Computed values

r²SCAN gives the (0 1 0) surface plane of ZnCaSi2O6 clinopyroxene (outermost layer half a plane of O, subsurface Ca, from the bulk band edges) a CBM depth below vacuum of 2.37 eV.